DFT results

La2RuCuZn4 (space group Amm2) was studied in PET-MAD-S 1.6 (machine-learned potential), where its lowest zone-center optical phonon frequency (negative if imaginary) equals 62.27 cm⁻¹. Within DFT-PBEsol, RbClF<sub>2</sub> (space group C2/m, #12) is found to have a Debye temperature derived from elastic moduli of 119.1 K. Within PET-OMAD-S (machine-learned potential), VSi2 (space group Cmcm) (on the lattice of TiSi2) (remark: without LO-TO splitting) is found to have a highest phonon wavenumber at q = 0 (without LO–TO splitting) of 415 cm⁻¹. W<sub>3</sub>Cr<sub>5</sub> (space group P4/mmm, #123) was studied in mBEEF, where its formation energy per atom equals 0.20 eV per atom.